DFT results

bixbyite In2O3, Y(In) center, charge +1, spin 1/2, on the In site with 6 O at a mean 2.19 Å, about C2 symmetry, nucleus: In with 6 O at 2.12 to 2.26 Å, 2.26 Å from the atom with the most spin, mean of 2 alike
functional: hybrid DFT (HSE06)
remark: the isotropic part lacks core polarization
¹¹⁵In isotropic hyperfine constant: -51.5 MHz
axial hyperfine parameter b for indium-115 (with A∥ = a + 2b): -1.24 MHz